r2SCAN with spin–orbit coupling predicts that YAlS3 (space group R-3) has a spin-orbit-induced spin splitting in the valence band of 0.00 meV, a valence-band spin-splitting constant of 0.00 eV Å, an energy separation of the spin-split conduction bands of 0.00 meV and a conduction-band spin-splitting constant α of 0.00 eV Å.
r2SCAN+U predicts that Ba2La3Cu2CmO10 (space group Amm2) has a principal EFG component Vzz at the Ba site of -6.63 ×10²¹ V/m², an EFG asymmetry parameter η at the Ba site of 0.29, an abs(CQ) for Ba of 37.8 MHz and a highest Ba NQR frequency of 19.2 MHz.